Computed values

With a mean-field microkinetic model on RPBE//rev-vdW-DF2 (worse than guessing on published processes), we obtain for thermal ALD of Pt on Pt(111) with a Pt(CH3)3Cp half-cycle then an O2 half-cycle (doses: 10 Pa for 2 s then 100 Pa for 10 s, with 5 s purges) (remark: this model missed its lab check; the precursor already loosens a ligand as it lands; the model has no sink for the precursor's carbon, so any that stays limits growth; etching; that may be false, as this functional puts deposition too far uphill; etching may be this functional's error) a net Pt atom uptake per ALD cycle at 300 °C of -0.22 atoms/nm² and a net Pt atom uptake per ALD cycle at 400 °C of -3.1 atoms/nm².